Calculated properties

When CuAsF4 (Cmmm, #65) (pressurized to 8 GPa) is calculated with WC, the magnetic moment is 0.03 μB/atom.
When VMo2WSe8 (P-6m2, #187) is calculated with r2SCAN+rVV10, the magnetic moment is 0.08 μB/atom.
We ran DFT-PBEsol on NbAlCr2Se6 (R3, #146) and found that its magnetic moment is 0.40 μB/atom.
We ran SCAN on RuZrCa2O6 (Fm-3m, #225) and found that its magnetic moment is 0.00 μB/atom.
When HfMn3Cs2F12 (R-3m, #166) is calculated with PBE+U, the magnetic moment is 0.28 μB/atom.
We ran DFT-PBEsol on FeMnSr2O6 (P4/mmm, #123) and found that its magnetic moment is 0.67 μB/atom.
When Co2MoGe3 (Pmc21) is calculated with DFT-PBE, the magnetic moment is 0.15 μB/atom.
We ran PBE+U on MnP2O7 (P6_3/m, #176) (FM ordering) and found that its magnetic moment is 0.30 μB/atom.
We ran DFT-PBEsol on NiCoHfSi2 (F222, #22) (ordered variant in I-4m2) and found that its magnetic moment is 0.15 μB/atom.
We ran PBE+U on Al3CoGd8 (P6_3mc, #186) and found that its magnetic moment is 4.84 μB/atom.
We ran DFT-PBEsol on ordered MnS0.5Te0.5 (R-3m, #166) (under uniaxial strain of +1.2% in the [0001] direction) and found that its magnetic moment is 0.00 μB/atom.
When H12CuGeN2O6 (P-1, #2) is calculated with r2SCAN+D3(BJ), the magnetic moment is 0.05 μB/atom.
We ran DFT-PBE on NiPtCoFe5 (P4/mmm, #123) (under uniaxial strain of +1.6% in the [010] direction) and found that its magnetic moment is 1.93 μB/atom.
We ran DFT (r2SCAN) on NiCoFe2 (Amm2, #38) (remark: doubtful: it relaxed to a cell whose proportions differ from the given one's by over 8%) and found that its magnetic moment is 2.14 μB/atom.
We ran DFT-PBEsol on hcp Tm (P6_3/mmc, #194) (under uniaxial strain of -2% in the [11-20] direction) and found that its magnetic moment is 1.09 μB/atom. As measured, unstrained Tm (P63/mmc) has a saturation moment per atom of 7.14 μB.
When MnCuTlO2 (Pnma, #62) is calculated with DFT (r2SCAN), the magnetic moment is 0.00 μB/atom.